Computed values

When monoclinic C6H7Br2NO (P21/c) is calculated with r2SCAN+rVV10, the average atomic basin volume of carbon from Bader analysis is 8.5 Å³, the average atomic basin volume of hydrogen from Bader analysis is 5.9 Å³, the average atomic basin volume of oxygen from Bader analysis is 17.3 Å³, the average atomic basin volume of nitrogen from Bader analysis is 21.8 Å³ and the average atomic basin volume of bromine from Bader analysis is 34.1 Å³.
When Lu3Ni7B2 (P63/mmc) is calculated with r2SCAN, the average atomic basin volume of lutetium from Bader analysis is 13.7 Å³, the average atomic basin volume of nickel from Bader analysis is 13.4 Å³ and the average atomic basin volume of boron from Bader analysis is 8.0 Å³.
We ran r2SCAN+rVV10 on orthorhombic Ba2MnScS5 (Cmc21) and found that its average atomic basin volume of barium from Bader analysis is 25.4 Å³, its average atomic basin volume of manganese from Bader analysis is 11.8 Å³, its average atomic basin volume of scandium from Bader analysis is 10.6 Å³ and its average atomic basin volume of sulfur from Bader analysis is 29.7 Å³.
We ran r2SCAN+U on triclinic CaCo2(P2O7)2 (P1) and found that its average atomic basin volume of calcium from Bader analysis is 12.2 Å³, its average atomic basin volume of cobalt from Bader analysis is 7.8 Å³, its average atomic basin volume of phosphorus from Bader analysis is 2.7 Å³ and its average atomic basin volume of oxygen from Bader analysis is 14.7 Å³.